DFT results

compound; space group; case; theory; remark; result
N2H4 adsorbed on the Rh(111) surface; -; -; detailed balance with unit sticking on RPBE//rev-vdW-DF2; the same calculation in rev-vdW-DF2 missed its lab check on binding energies; "base-10 logarithm of the desorption rate constant in s⁻¹ at 200 °C 11.4; base-10 logarithm of the desorption rate constant in s⁻¹ at 300 °C 12.3; base-10 logarithm of the desorption rate constant in s⁻¹ at 400 °C 12.9"
MgF2(110); -; reaction Mg* + 2 F* + SiH4(g) → Mg vacancy + MgHF(g) + SiH3F(g) at a top Mg atom (originally bonded to 5 F), 1.58 nm² cell; ωB97M-V//r2SCAN+rVV10; r2SCAN+rVV10 missed its lab check on which materials etch; overall reaction energy, normalized per atom removed 6.40 eV
thermal atomic layer deposition of Mo on Mo(110) from MoO2Br2 and H2O, with MoO2Br2 dosed first; -; doses: 10 Pa for 2 s then 100 Pa for 10 s, with 5 s purges; a mean-field microkinetic model on r2SCAN+rVV10//rev-vdW-DF2 (worse than guessing on published processes); "this model missed its lab check; saturation is unsure, as dense layers rebuild the surface; no growth of Mo, with solid MoBr2 favoured; that may be false, as this functional puts deposition too far uphill; not yet steady"; net growth per cycle (GPC) of Mo at 100 °C 0.00 atoms/nm²
hafnium oxide (HfO2); Pca2_1; C in an interstitial position; HSE; "a lower state may be missing; a charge may not be stable; the host's gap may be too narrow; this method missed its lab check"; "transition level ε(+2/+1) measured from the VBM 3.30 eV; transition level ε(+2/+1) measured down from the CBM 2.77 eV; transition level ε(+1/0) measured from the VBM 3.41 eV; transition level ε(+1/0) measured down from the CBM 2.66 eV; transition level ε(0/-1) measured from the VBM 3.68 eV; transition level ε(0/-1) measured down from the CBM 2.39 eV"